rev-vdW-DF2 run on Ru_Mo defect 2.4 Å beneath the Si-terminated hexagonal MoSi2(10-11) surface (remark: this method missed its lab check on pure metals) finished: substitution energy (Ru taken from solid Ru, Mo returned to solid Mo) = -0.26 eV, segregation energy (from the like site 4.6 Å deep, negative if this site is favored) = -0.46 eV
rev-vdW-DF2 run on Br in place of one Cu atom 1.8 Å below the Cu(100) surface (remark: this method missed its lab check on pure metals; metastable, as the impurity lies over 1 eV lower away from the site) finished: substitution energy (Br taken from gaseous HBr minus ½ H2, Cu returned to solid Cu) = 2.18 eV, segregation energy (from the like site 5.4 Å deep, negative if this site is favored) = 0.11 eV
RPBE on rescaled rev-vdW-DF2 geometries run on Si-terminated ZrSi2(021) slab with F substituted at one Si site 5.6 Å below the surface, axes c < a < b (remark: the same calculation in rev-vdW-DF2 missed its lab check on pure metals) finished: substitution energy (F taken from gaseous HF minus ½ H2, Si returned to solid Si) = 1.48 eV
rev-vdW-DF2 run on Cu_Pd in Pd(100) (site depth 1.9 Å) (remark: this method missed its lab check on pure metals) finished: substitution energy (Cu taken from solid Cu, Pd returned to solid Pd) = -0.28 eV, segregation energy (from the like site 3.9 Å deep, negative if this site is favored) = -0.03 eV
rev-vdW-DF2 run on one silver atom incorporated on the silicon sublattice of CoSi at 0.6 Å below the Co/Si-terminated (100) face, off-site relaxation of Ag (remark: this method missed its lab check on pure metals; the clean slab may be magnetic) finished: substitution energy (Ag taken from solid Ag, Si returned to solid Si) = 2.07 eV
rev-vdW-DF2 run on Al_Ir in Ir(111) (site depth 4.4 Å) (remark: this method missed its lab check on pure metals) finished: substitution energy (Al taken from solid Al, Ir returned to solid Ir) = -1.28 eV
rev-vdW-DF2 run on Sn_Ta defect 4.2 Å beneath the Si-terminated (10-12) surface of TaSi2 (remark: this method missed its lab check on pure metals; metastable, as a structure with a displaced host atom lies lower) finished: substitution energy (Sn taken from solid α-Sn, Ta returned to solid Ta) = 4.77 eV
BEEF-vdW on rescaled rev-vdW-DF2 geometries run on Al-terminated Al3Ta(110) slab with O substituted at one Al site 1.1 Å below the surface, off-site relaxation of O (remark: the same calculation in rev-vdW-DF2 missed its lab check on pure metals; metastable, as a structure with a displaced host atom lies lower) finished: substitution energy (O taken from gaseous H2O minus H2, Al returned to solid Al) = 1.10 eV, segregation energy (from the like site 4.0 Å deep, negative if this site is favored) = -1.15 eV
BEEF-vdW on rescaled rev-vdW-DF2 geometries run on δ-Ni2Si(100) slab with one atom of its terminating Ni plane replaced by Sn, axis convention b < a < c (remark: the same calculation in rev-vdW-DF2 missed its lab check on pure metals; the clean slab may be magnetic) finished: substitution energy (Sn taken from solid α-Sn, Ni returned to ferromagnetic solid Ni) = -0.54 eV
rev-vdW-DF2 run on Ge in place of one Si atom 0.3 Å below the Ni/Si-terminated NiSi(111) surface, axes b < a < c (remark: this method missed its lab check on pure metals) finished: substitution energy (Ge taken from solid Ge, Si returned to solid Si) = -0.07 eV, segregation energy (from the like site 4.9 Å deep, negative if this site is favored) = -0.53 eV
r2SCAN+rVV10 on rescaled rev-vdW-DF2 geometries run on one chlorine atom incorporated on the nickel sublattice of NiAl at 0.2 Å below the Al/Ni-terminated (110) face, off-site relaxation of Cl (remark: the same calculation in rev-vdW-DF2 missed its lab check on pure metals) finished: substitution energy (Cl taken from gaseous HCl minus ½ H2, Ni returned to ferromagnetic solid Ni) = -0.41 eV, segregation energy (from the like site 4.2 Å deep, negative if this site is favored) = -5.05 eV
RPBE on rescaled rev-vdW-DF2 geometries run on Ti_Ru in RuSi(110) (CsCl type, Ru/Si termination, depth 4.2 Å) (remark: the same calculation in rev-vdW-DF2 missed its lab check on pure metals) finished: substitution energy (Ti taken from solid Ti, Ru returned to solid Ru) = 1.00 eV